Relaxed structures from a DFT study of Ru on Ga's site in GaAlSb2 (P-4m2)

They can include metastable forms and reference structures, such as a clean host or a free molecule. Learned potentials proposed many of the starting structures, and made any amorphous part.

A periodic cell (Al12Ga11RuSb24, charge -2, net moment 3 μB), relaxed in DD-RSH-CAM:
48
Lattice="-4.3383 -8.6766 -6.1288 4.3383 -8.6766 6.1288 -8.6766 4.3383 6.1288" pbc="T T T"
Al -2.206 -10.882 -3.055
Al -6.469 -6.467 -3.076
Al -2.198 -6.445 -3.054
Sb -6.511 -8.662 -1.56
Sb -2.163 -8.661 -1.576
Sb -2.144 -13.051 -1.533
Sb -6.498 -4.317 -1.517
Sb -2.129 -4.3 -1.51
Ga -4.327 -8.664 -0.029
Ga -0.02 -8.672 -0.001
Ru -12.994 -4.335 0.004
Ga -8.708 -4.328 -0.046
Ga -4.315 -4.314 0.002
Ga -0.013 -13.07 0.061
Ga 0.008 -4.285 0.07
Sb 0.018 -15.226 1.545
Sb 0.005 -10.85 1.503
Sb -4.327 -10.837 1.5
Sb -8.703 -6.5 1.525
Sb -4.345 -6.502 1.529
Sb -0.002 -6.505 1.517
Sb -8.697 -2.174 1.532
Sb -4.326 -2.147 1.534
Sb 0.008 -2.12 1.541
Al -2.159 -10.845 3.049
Al -6.481 -10.886 3.057
Al 2.147 -10.818 3.068
Al 2.144 -6.56 3.078
Al -6.532 -6.522 3.059
Al -2.17 -6.517 3.064
Al -6.515 -2.155 3.051
Al -2.134 -2.186 3.061
Sb -6.537 -13.022 4.585
Sb -6.546 -8.696 4.58
Sb -2.19 -8.687 4.592
Sb 2.238 -8.696 4.6
Sb -2.189 -4.35 4.601
Sb -6.519 -4.337 4.58
Sb -6.528 0.009 4.59
Ga -4.369 -8.685 6.116
Ga 0.047 -8.688 6.053
Ga -4.354 -4.355 6.146
Ga 0.011 -4.358 6.118
Ga -4.345 -0.004 6.123
Sb 0.027 -6.538 7.637
Sb -4.342 -6.532 7.673
Sb -4.348 -2.171 7.668
Al -2.131 -6.482 9.182

A periodic cell (Al12Ga11RuSb24, net moment 1 μB), relaxed in HSE06:
48
Lattice="-4.3383 -8.6766 -6.1288 4.3383 -8.6766 6.1288 -8.6766 4.3383 6.1288" pbc="T T T"
Al -6.494 -6.528 -3.084
Sb -2.163 -4.317 -1.556
Sb -2.173 -13.025 -1.504
Sb -6.496 -8.681 -1.527
Sb -2.155 -8.684 -1.512
Sb -6.491 -4.355 -1.54
Ga 0.004 -13.063 0.007
Ga -4.347 -13.004 0.023
Ga -8.658 -8.689 0.014
Ga -4.334 -8.685 0.017
Ga -8.659 -4.362 0.006
Ga -4.317 -4.335 -0.004
Ru -0.068 -0.042 0.004
Sb 0.031 -15.31 1.482
Sb 0.005 -10.864 1.542
Sb -8.635 -6.522 1.541
Sb -4.316 -6.504 1.522
Sb -0.001 -6.481 1.513
Sb -8.649 -2.186 1.53
Sb -4.302 -2.156 1.508
Sb 0.107 -2.107 1.503
Sb -4.361 -10.852 1.565
Al -2.11 -2.144 3.028
Al -6.535 -10.884 3.131
Al -2.17 -10.849 3.077
Al 2.169 -10.8 3.082
Al -10.789 -6.52 3.095
Al -6.474 -6.519 3.075
Al -2.157 -6.498 3.07
Al 2.151 -6.482 3.053
Al -10.83 -2.187 3.057
Al -6.468 -2.183 3.06
Sb -6.505 -8.687 4.612
Sb -2.191 -8.671 4.601
Sb 2.17 -8.614 4.638
Sb -6.495 -4.348 4.601
Sb -2.154 -4.315 4.582
Sb -6.484 -0.018 4.595
Sb -6.59 -13.034 4.758
Ga -0.028 -8.648 6.135
Ga -8.665 -4.338 6.135
Ga -4.324 -4.329 6.129
Ga -8.667 0.028 6.097
Ga -4.343 -8.679 6.154
Sb -4.342 -6.494 7.667
Sb -0.03 -6.486 7.692
Sb -4.337 -2.18 7.676
Al -2.2 -6.494 9.247

A periodic cell (Al12Ga11RuSb24, atomic moments summing to 0.7 μB), relaxed in r2SCAN+rVV10:
48
Lattice="-4.3383 -8.6766 -6.1288 4.3383 -8.6766 6.1288 -8.6766 4.3383 6.1288" pbc="T T T"
Al -6.499 -6.52 -3.085
Sb -2.181 -13 -1.524
Sb -6.505 -8.677 -1.525
Sb -2.165 -8.686 -1.521
Sb -6.449 -4.348 -1.539
Sb -2.147 -4.343 -1.55
Ga -4.343 -13.005 0.013
Ga -0.006 -13.033 -0.005
Ga -8.665 -8.692 0.018
Ga -4.336 -8.682 0.006
Ga -8.593 -4.353 0.003
Ga -4.3 -4.334 -0.003
Sb 0.016 -2.085 1.442
Sb -0.007 -15.29 1.457
Sb 0.016 -10.853 1.549
Sb -4.345 -10.848 1.544
Sb -8.647 -6.516 1.531
Sb -4.323 -6.505 1.516
Sb 0.022 -6.506 1.543
Sb -8.663 -2.184 1.529
Sb -4.333 -2.168 1.522
Al -10.846 -6.498 3.032
Al -10.857 -2.192 3.035
Al -2.142 -2.153 3.037
Al -6.508 -10.875 3.117
Al -2.166 -10.845 3.076
Al 2.182 -10.812 3.108
Al -6.484 -6.516 3.074
Al -2.164 -6.503 3.07
Al 2.183 -6.521 3.11
Al -6.494 -2.181 3.072
Sb -6.509 -8.684 4.619
Sb -2.211 -8.671 4.609
Sb -6.496 -4.348 4.611
Sb -2.161 -4.324 4.592
Sb -6.484 -0.009 4.604
Sb -6.49 -13.022 4.742
Sb 2.164 -8.667 4.75
Ga -8.669 -4.342 6.128
Ga -4.324 -4.338 6.137
Ga -8.658 0.003 6.11
Ga -4.355 -8.677 6.161
Ga -0.066 -8.665 6.151
Sb -4.336 -6.494 7.678
Sb -0.026 -6.491 7.676
Sb -4.331 -2.188 7.684
Al -2.18 -6.484 9.245
Ru -4.327 -4.34 12.212
